As₂Th₃ in Pnma (non-spin-polarized) was studied in r2SCAN, where its volume per atom equals 28.0 A^3/atom.
Within derived from G₀W₀@HSE06, BrCs₂F₅Pb in Cm is found to have a band gap increase from HSE06 to G0W0 of 2.26 eV.
SmRu3 in Pm-3m was studied in PBE, where its G-modulus equals 52.5 GPa and its E-modulus equals 143 GPa.
Within r2SCAN+U, infinite-layer BaFeO₂ is found to have a volumetric mass density of 5.91 g/cm3 and an energy above the lowest-energy combination of other phases of 50 meV/atom.